Pnnm InS(010) on P4mm BaTiO3(210); r²SCAN+rVV10; shortest interatomic distance across the interface: 2.06 Å
tetragonal CuBSe₂(101) on a cubic SiGe(110) substrate; r²SCAN+rVV10 with HSE06 band edges; barrier height for holes going from CuBSe₂ to SiGe: -0.519 eV; barrier height for electrons going from SiGe to CuBSe₂: 0.817 eV
rhombohedral CsICl₂(112̄0) on a rhombohedral Sb₂Te₃(0001) substrate; r²SCAN+rVV10 with HSE06 band edges; barrier height for holes going from CsICl₂ to Sb₂Te₃: -1.65 eV; barrier height for electrons going from Sb₂Te₃ to CsICl₂: 1.35 eV
hexagonal Ru(101̄1) contact on rhombohedral Ga₂O₃(011̄2); r²SCAN+rVV10 with HSE06 band edges (remark: this method failed a lab check: a barrier's change between two metals on one substrate); Schottky barrier to the conduction band: 1.57 eV; Schottky barrier to the valence band: 3.07 eV
tetragonal Ga₂Te₅(101)/tetragonal AgGaS₂(110); r²SCAN+rVV10; work of separation: 0.838 J/m^2; shortest interatomic distance across the interface: 2.29 Å; potential step due to the interface dipole: -0.401 eV
trigonal Sb₂Te(0001)/tetragonal Ga₂AsP(100) [zincblende (110)], lattice match 2; r²SCAN+rVV10; shortest interatomic distance across the interface: 2.82 Å; potential step due to the interface dipole: -0.380 eV
cubic InP(100) on a tetragonal ZnP₂(001) substrate; r²SCAN+rVV10 with HSE06 band edges; barrier height for holes going from InP to ZnP₂: 0.477 eV; barrier height for electrons going from ZnP₂ to InP: -0.266 eV
cubic TaN(100)/hexagonal BN(0001); r²SCAN+rVV10; shortest interatomic distance across the interface: 2.77 Å; potential step due to the interface dipole: 0.979 eV
cubic SrZrO₃(100) on a cubic TiNiSn(100) substrate, lattice match 2; r²SCAN+rVV10 with HSE06 band edges; barrier height for holes going from SrZrO₃ to TiNiSn: -2.71 eV; barrier height for electrons going from TiNiSn to SrZrO₃: 1.54 eV
orthorhombic FeP₂(101) on a cubic SrTiO₃(100) substrate; r²SCAN+rVV10 with HSE06 band edges; barrier height for holes going from FeP₂ to SrTiO₃: 2.02 eV; barrier height for electrons going from SrTiO₃ to FeP₂: 0.294 eV
cubic Cu(100) contact on tetragonal BaO₂(001); r²SCAN+rVV10 with HSE06 band edges (remark: this method failed a lab check: a barrier's change between two metals on one substrate); Schottky barrier to the conduction band: 2.30 eV; Schottky barrier to the valence band: 1.56 eV
cubic VN(100)/rhombohedral Sb₂Te₃(0001); r²SCAN+rVV10; shortest interatomic distance across the interface: 3.03 Å; potential step due to the interface dipole: -0.604 eV